Calculated properties

Formula; Space group; System; Theory; Remark; Result
gaseous pyridine; -; -; r²SCAN-D4//ωB97X-D3(BJ); -; IP_ad 8.82 eV
isolated system of one neutral rubidium atom and one neutral lead atom; -; lowest electronic state found, relative to the separated-atom limit; scalar-relativistic LDA; "not checked against measurements; lacks spin-orbit coupling, which matters here"; "E_int at R = 1.8 Å 13.27 eV; E_int at R = 2 Å 6.265 eV; E_int at R = 2.2 Å 2.756 eV; E_int at R = 2.4 Å 0.871 eV; E_int at R = 2.6 Å -0.351 eV; E_int at R = 2.8 Å -1.010 eV"
amorphous SiO2 with 4.1 OH per nm²; -; "reaction [C2H3O2]* + Zr(NMe2)4 → NMe2* + [C2H3O2]Zr(NMe2)3 (Zr(NMe2)4 = tetrakis(dimethylamido)zirconium) at a full inhibitor layer of acetic acid (bound by AcOH + OH* → C2H3O2* + H2O; 3.4 per nm²), 1.45 nm² cell"; rev-vdW-DF2//r²SCAN+rVV10; "not checked against measurements; one patch of a glass that a learned potential made; the slab has a lower form"; "ΔE, separated reactants → adsorbed products -1.36 eV; overall energy change of reaction from isolated reactants to isolated products -0.53 eV"
amorphous TiO2 with 4.1 OH per 100 Å² of surface; -; "reaction O-H* + MoO2Cl2 → O-MoO2Cl* + HCl at a full inhibitor layer of (dimethylamino)trimethylsilane (bound by SiMe3(NMe2) + H* → SiC3H9* + C2H7N; 3.4 per nm²), less one molecule per cell,, A = 1.46 nm² per cell"; ωB97M-V//r²SCAN+rVV10; "not checked against measurements; one patch of a glass that a learned potential made"; "ΔETS (vs. separated reactants) -0.12 eV; energy barrier with respect to the adsorbed state 0.78 eV; transition-state destabilization by the inhibitor (positive if raised), inhibited minus uninhibited surface at their respective best sites 0.66 eV; ΔE, separated reactants → adsorbed products -0.61 eV; overall energy change of reaction from isolated reactants to isolated products -0.41 eV"
the aqueous conversion of [Cu(NCS)(H2O)3] (distorted tetrahedral, singlet, ligand bound by 1 N) to [Cu(NCS)(H2O)] (linear, singlet, ligand bound by 1 N); -; "balanced by liquid water; ligand, in any protonation state: thiocyanate"; PBE0-D3(BJ)/SMD//B3LYP-D4 with no outer waters; not checked against measurements; standard Gibbs energy change at 25 °C -15.1 kJ mol⁻¹
InGaZnO4 in a low-density amorphous state at 5.53 g/cm³; -; "Ga atom (bonded to 4 O; 3.58 Å from the defect) at an O vacancy holding one H (charge +1; as H on metal; the missing O was bonded to 1 Ga and 3 Zn; nearest metals Ga at 1.9 Å, Zn at 2.1 Å, Zn at 2.7 Å, Zn at 3.3 Å and Zn at 3.4 Å)"; r²SCAN; "not checked against measurements; a learned potential made the glass; without the cell's charged background, about 0.2 eV higher per unit of positive charge; with the core hole its sign may differ"; "initial-state contribution to the Ga 1s binding energy shift from the average over Ga atoms in the defect-free film 0.08 eV; initial-state ΔBE(Ga 1s) vs. the same atom without the defect 0.09 eV"
F_i defect in amorphous In-Zn oxide, cation ratio In:Zn = 1:3; -; site occupied as fluoride at defect charge -1, F sitting 2.04 and 2.36 Å from two Zn cations and 2.31 Å from one In, electron chemical potential at the CBM, ½F2 reference state; r²SCAN; "a learned potential made the glass; not checked against measurements; one site in one model"; E_form, charge state -1 -2.93 eV
gaseous SiH(SiH3)2; -; name: hydridobis(silyl)silicon; B2GP-PLYP-D3(BJ)//ωB97X-D3(BJ); not checked against measurements; "vertical IP 7.93 eV; EA_v 1.33 eV; adiabatic EA 2.04 eV; VDE (anion) 2.82 eV"
molybdenum disilicide (MoSi2); I4/mmm; vanadium dopant on a Mo site; RPBE + defect scattering theory; "not checked against measurements; only the initial slope, as a whole at.% may add far less; may not be converged with the cell's size"; Δρ0,avg/c in the dilute limit 15.6 μΩ cm per at.%
Sb in place of one W atom 4.6 Å below the W(100) surface; -; -; rev-vdW-DF2; -; "signed vertical distance of Sb above the clean slab's top atoms -4.62 Å; Sb displacement from the ideal lattice site 0.03 Å; Sb–W NN distance 2.79 Å; AIM atomic charge q_Sb -0.21 e; maximum host-atom displacement 0.08 Å"
rutile TiO2 supercell (16 formula units) containing 2 interstitial H plus 1 Sr substituting for Ti; -; stress-free P1 phase, most stable arrangement tested, ideal rutile frame with a ≤ b, single-domain state at fixed strain and 0 K; r²SCAN+rVV10 with PBEsol's Born charges and ε∞; "this method missed its lab check; the rutile cell can't hold a distortion that may lower it; undoped rutile TiO2 comes out much too soft"; "dielectric constant along c between fields of ±1 MV/cm 144; polarization change ΔP from 0 to 1 MV/cm along the stiffer of the ±c directions 12.02 μC/cm²; stored energy per unit volume at 1 MV/cm applied along c in the stiffer sense 5.77 J/cm³; P(1 MV/cm) − P(0) along c in the softer sense 13.22 μC/cm²; c-axis energy storage density (ESD) at 1 MV/cm for the softer polarity 6.56 J/cm³"
Nb; Im-3m; W migration by the vacancy mechanism, on Nb's site, paired with a vacancy of Nb; r²SCAN; this method missed its lab check on differences between solutes; "Q with thermal equilibrium vacancies 4.17 eV; Q at fixed vacancy concentration 1.38 eV"
Pt(111) with 0.9×10¹⁴ cm⁻² Cl adsorbed on the terrace; -; etch step *PtCl + *Cl → PtCl2(g) (the Pt is an adatom, and takes Cl from the terrace), surface area of 1.07 nm² per cell; r²SCAN+rVV10; "not checked against measurements; its electronic state is in doubt; the open-shell product is less sure"; "ΔE_rxn including desorption of the products 3.54 eV; E_des(product) 3.36 eV; E_des of the product from its lowest-energy adsorbed state found 3.72 eV"
titanium mononitride (TiN); -; Mn dopant on a Ti site (Mn_Ti); RPBE; not checked against measurements; one third of the trace of the isotropic elastic dipole tensor, Tr(P)/3 (positive if the defect expands the lattice) 1.2 eV
gas-phase reaction Si(iBu)Cl3 → SiHCl3 + Me2C=CH2; -; -; PBE0-D3(BJ); not checked against measurements; "one-step activation enthalpy at 298 K 276.5 kJ mol⁻¹; single-step entropy of activation, ΔS‡, at 298 K and 1 bar -11 J/(mol K)"
surface reaction CH2C(C)C_ads → CH2CC_ads + C_ads over Ru(0001); -; -; optB88-vdW//rev-vdW-DF2; the same calculation in rev-vdW-DF2 missed its lab check; forward activation barrier from the adsorbed reactant 0.42 eV